[r2SCAN] fluorine substituting for oxygen in amorphous InGaZnO4 generated with a cooling rate of 270 K/ps, charge state +1, F⁻ ion bound to Ga (1.92 Å), In (2.29 Å) and In (2.57 Å) (remark: a learned potential made the glass): harmonic wavenumber of the highest localised defect vibration (host immobilised) = 399 cm^-1, Bader charge on that F atom = -0.80 e